First-principles data

At the r2SCAN level, interstitial Ni in zinc-blende GaAs in F-43m (charge 0, atom: As with 1 Ni at 2.39 Å and 4 Ga at 2.44 to 2.52 Å, 2.4 Å from the defect) shows a net Bader charge on As in the ground state of -0.67 e and a change in As Bader charge relative to the perfect crystal of 0.00 e.